With PBEsol, we obtain for HfZr3VN5 (space group I4mm) (remark: not the ground state) a bulk modulus B$_0$ of 257 GPa.

Calculations on Ca$_3$PClI$_2$ (space group P4/mmm) with HSE06 yield a bulk modulus B$_0$ of 35 GPa.

Calculations on Ti$_7$VSi$_8$ (space group Pmmm) with PET-OMat-S (machine-learned potential) yield a bulk modulus B$_0$ of 134 GPa.

With PET-OMat-S (machine-learned potential), we obtain for Ga3Al2P4Sb (space group Imm2) a bulk modulus B$_0$ of 69 GPa.

With PBEsol, we obtain for TlCdSbCl6 (space group P312) a bulk modulus B$_0$ of 18 GPa.

With PET-OMat-S+D3(BJ) (machine-learned potential), we obtain for ordered In$_{0.375}$Ga$_{0.25}$Al$_{0.375}$P (space group Pm) a bulk modulus B$_0$ of 77 GPa.

With PET-OMAD-S (machine-learned potential), we obtain for V$_5$Ru$_2$ (space group C2/m) a bulk modulus B$_0$ of 223 GPa.

Calculations on Al$_2$InAs$_3$ (space group Cmc2$_1$) with r²SCAN yield a bulk modulus B$_0$ of 70 GPa.

With MACE-MPA-0 (machine-learned potential), we obtain for Sc$_4$Pd$_2$CuIn (space group R$\bar{3}$m) a bulk modulus B$_0$ of 77 GPa.

With SevenNet-l3i5 (machine-learned potential), we obtain for Ta2AlC (space group R3m) a bulk modulus B$_0$ of 178 GPa. In the lab, Ta2AlC (MAX 211) shows a bulk modulus of 251 GPa (anvil cell compression).

With MACE-MPA-0 (machine-learned potential), we obtain for La$_8$Co$_3$Pd (space group R$\bar{3}$m) a bulk modulus B$_0$ of 30 GPa.

With EAM (force field), we obtain for PtPdNi$_2$ (space group R3m) a bulk modulus B$_0$ of 175 GPa.

With PET-OMAD-S (machine-learned potential), we obtain for MgZr$_2$As$_2$ (space group P4/mbm) a bulk modulus B$_0$ of 104 GPa.

Calculations on Hf$_3$Au$_2$CuAl$_3$ (space group P$\bar{6}$2m) with PBEsol yield a bulk modulus B$_0$ of 148 GPa.

Calculations on AgCu2Sn4 (space group R-3m) with PBEsol yield a bulk modulus B$_0$ of 79 GPa.

With PET-OMat-S (machine-learned potential), we obtain for Ti$_6$TaCo$_5$ (space group Immm) a bulk modulus B$_0$ of 156 GPa.

Calculations on BaSr$_4$Zn (space group P4/mmm) with PET-OMAD-S (machine-learned potential) yield a bulk modulus B$_0$ of 13 GPa.

With PET-MAD-S 1.6 (machine-learned potential), we obtain for Pt$_5$Al (space group Cmmm) a bulk modulus B$_0$ of 214 GPa.

With PBEsol, we obtain for MgLi$_2$SiS$_4$ (space group I$\bar{4}$2m) a bulk modulus B$_0$ of 46 GPa.

With r²SCAN, we obtain for ordered Sr$_2$Al$_{0.5}$Ga$_{2.5}$ (space group Amm2) a bulk modulus B$_0$ of 39 GPa.

Calculations on LaScTiIr$_2$ (space group I$\bar{4}$m2) with PBEsol yield a bulk modulus B$_0$ of 130 GPa.

With r²SCAN, we obtain for CsAlTe$_2$ (space group C2/c) a bulk modulus B$_0$ of 11 GPa.

Calculations on Sc$_2$CuGa$_2$ (space group C2/m) with PBEsol yield a bulk modulus B$_0$ of 96 GPa.

Calculations on TiMo$_2$AlC$_2$ (space group P6$_3$/mmc) with PET-OMat-S (machine-learned potential) yield a bulk modulus B$_0$ of 211 GPa.